Calculated properties

[RPBE] Si2H6 adsorbed on the bare (111) facet of Pd, coverage 0.95 per nm², reacted: split into 2 × SiH (on Pd) and 4 × H (on Pd), 4 Si-H and 1 Si-Si bonds opened: d_min(Si_ads-Pd_surf) = 2.26 Å